{"compound": "InGaZnO₄ (amorphous, low density, 5.24 g/cm³)", "system": "O atom (bonded to 1 In, 2 Ga and 1 Zn; 3.29 Å from the defect) at interstitial H (charge +1; as a hydroxyl; nearest metals In at 2.6 Å, Zn at 2.6 Å, Ga at 2.7 Å, In at 2.8 Å and Zn at 2.8 Å)", "method": "LAK on r2SCAN geometries", "remark": "such values missed their lab check; a learned potential made the glass", "oxygen-17 quadrupolar coupling C_Q [MHz]": 4.48}